Simulation summary

YTiAl4 (space group F-43m, cubic) (on the lattice of YScAl4) was studied in r²SCAN, where its bulk resistivity at room temperature equals 21.4 μΩ-cm. Sc4S3O3 (space group C2, monoclinic) was studied in LDA, where its electron effective mass equals 0.62 m_e. Within PBEsol, CrIn2SbO8 (space group Cmmm, orthorhombic) (on the lattice of MoIn2SbO8) is found to have a wavenumber of the lowest-lying optical phonon at the Brillouin zone centre (negative if imaginary) of -40.94 cm⁻¹. IrCu3 (space group I4/mmm, tetragonal) was studied in SOGGA, where its average volume per atom equals 12.0 Å3/atom. Pd2AgGa (space group P4/mmm, tetragonal) was studied in vdW-DF3-opt2, where its average volume per atom equals 15.2 Å3/atom. PtZn2Ga (space group P4/mmm, tetragonal) was studied in PET-MAD-S 1.6 (machine-learned potential), where its C11 equals 113.8 GPa, its C12 equals 117.5 GPa, its C13 equals 100.8 GPa, its C33 equals 257.1 GPa and its C44 equals 71.56 GPa. Within PBEsol+SOC, Zr2AlN (space group R-3m, rhombohedral) is found to have a calculated bandgap energy of 0.00 eV. Within SevenNet-l3i5 (machine-learned potential), SrY2Al9 (space group R-3m, rhombohedral) is found to have a Hill-averaged shear modulus G_H of 18.69 GPa, a Hill-averaged Young's modulus of 51.16 GPa, a C11 of 87.78 GPa, a C12 of 54.98 GPa, a C13 of 48.63 GPa and a C33 of 105.2 GPa. Within MS1, Hf2SnVSe8 (space group P3m1, trigonal) is found to have a density of states within about 0.4 eV of the Fermi energy of 0.220 states/eV per atom, a spin polarisation near the Fermi level of 57.43 % and a largest on-site spin moment of 1.614 Bohr magnetons. Within WC, PdSi2 (space group Fm-3m, cubic) is found to have a density of states within about 0.2 eV of the Fermi energy of 0.318 states/eV per atom and an average electron speed at the Fermi level of 7.774 10⁵ m/s. Within PBEsol, InGaAsSb (space group P3m1) is found to have an average volume per atom of 28.5 Å3/atom. Within r²SCAN, Pb3HgTe4 (space group P4/mmm, tetragonal) is found to have a density of states within about 0.2 eV of the Fermi energy of 0.362 states/eV per atom.